Task: estimate the RPBE//rev-vdW-DF2 result for HCOOH* → HCO* + OH* on CO-precovered Mo(110) (7.1 CO/nm²) (in-plane cell area 1.12 nm²) (remark: any barrier to entering the layer is left out).
Answer: ETS − E(gas-phase reactant) 0.02 eV

Task: estimate the optB88-vdW//rev-vdW-DF2 result for the reaction IrF6* → IrF5* + F* on Ir(211) precovered with 7.3 O per nm² (1.09 nm² cell) (remark: the same calculation in rev-vdW-DF2 missed its lab check on clean surfaces' barriers; the layer rearranges into a higher form than its reference, and a lower one may exist; any barrier to entering the layer is left out).
Answer: ETS − E(gas-phase reactant) -0.80 eV